{"formula": "Ba2Zn4Bi3P", "sg": "C222", "case": "+3% biaxial strain in the (001) plane, other dimensions held", "xc": "DFT-r2SCAN", "mean in-plane stress, positive in tension [GPa]": 2.939}
{"formula": "Ag3As11", "sg": "Cm", "case": "+2% biaxial strain in the (001) plane", "xc": "DFT-r2SCAN", "remark": "doubtful: a label or description may not fit the structure that was computed", "mean in-plane stress, positive in tension [GPa]": 1.337}
{"formula": "As₂Ga₃InSb₂", "sg": "#160", "case": "-3% biaxial strain in the (11-20) plane", "xc": "r2SCAN0+SOC", "mean in-plane stress, positive in tension [GPa]": -4.311}
{"formula": "tungsten trioxide (WO₃)", "sg": "#113", "case": "-1.5% biaxial strain in the (100) plane", "xc": "vdW-DF-C09", "mean in-plane stress, positive in tension [GPa]": -0.525}
{"formula": "rhombohedral perovskite potassium niobate", "case": "+1% biaxial strain in the (10-10) plane, other dimensions held", "xc": "DFT-PBEsol", "mean in-plane stress, positive in tension [GPa]": 2.858}
{"formula": "AgCu₈", "sg": "#139", "case": "+2.4% biaxial strain in the (001) plane", "xc": "BEEF-vdW", "mean in-plane stress, positive in tension [GPa]": 1.659}
{"formula": "strontium metavanadate (SrV₂O₆)", "sg": "#12", "case": "+2.4% biaxial strain in the (010) plane, other dimensions held", "xc": "DFT-r2SCAN", "remark": "doubtful: two programs disagree under PBEsol", "mean in-plane stress, positive in tension [GPa]": 1.512}
{"formula": "Ga₂In₃N₈Sc₃", "sg": "#10", "case": "+2.4% biaxial strain in the (010) plane, other dimensions held", "xc": "DFT-r2SCAN", "mean in-plane stress, positive in tension [GPa]": 10.28}